- TaVO5 in No. 14, Ta vacancy, 4e (0.44, 0.75, 0.8): r2SCAN with HSE06 band edges (remark: further charges may be stable) no. of unpaired e⁻ (charge +3) 2, no. of unpaired e⁻ (charge -1) 2, no. of unpaired e⁻ (charge -5) 0.00
- ε-Cu3Sn in Pmmn, dilute Sr solute: DFT-r2SCAN (remark: it replaces Sn) solution enthalpy at the solid solubility limit 3.00 eV, solute relaxation volume 15.7 Å³ per solute atom
- hafnium oxide in No. 29, Hf-site Sr: DFT-HSE06 (remark: the host may rearrange around Sr_Hf(+1)) (0/+1) defect level above the top of the valence band 0.71 eV, (0/+1) defect level below the bottom of the conduction band 5.37 eV
- CuSi2P3 in Cc, P vacancy, site 4a at 0.12 0.08 0.37, in the growth that favours it most: r2SCAN with HSE06 band edges (remark: further charges may be stable) ΔH_f (E_F = E_VBM + E_g/2) 2.28 eV
- CaFeC in P4/nmm: r2SCAN+rVV10 magnetization M 0.00 Bohr magnetons per atom
- dysprosium oxide in No. 206, O-site Si: DFT-HSE06 emission FWHM at 300 K for hole capture in charge state +3 0.59 eV
- alpha-PbO2-type germanium dioxide, interstitial O: r2SCAN with HSE06 band edges (remark: further charges may be stable) no. of unpaired e⁻ (charge +1) 1, no. of unpaired e⁻ (charge 0) 0.00
- cubic indium nitride, N-site C, in equilibrium with the host's decomposition products: r2SCAN with HSE06 band edges (remark: further charges may be stable) defect formation energy at the valence band maximum (q = 0) 3.01 eV, defect formation energy at the valence band maximum (q = -1) 3.91 eV
- InCrO4F in No. 12, (0 0 1) slab, terminated by O over Cr, from the bulk band edges: DFT-r2SCAN electron affinity χ 6.31 eV
- LaPt3Ga4 in No. 123, (1 0 0) slab, terminated by Pt2Ga2 over LaPtGa2: DFT-r2SCAN electron work function 4.70 eV
- monazite lanthanum phosphate, (0 1 1) slab, terminated by O over O and La, from the bulk band edges: DFT-r2SCAN valence band maximum below the vacuum level 7.42 eV
- lithium tetrachlorogallate in No. 14, (0 1 0) slab, terminated by Li over Cl, from the bulk band edges: DFT-r2SCAN valence band maximum below the vacuum level 8.28 eV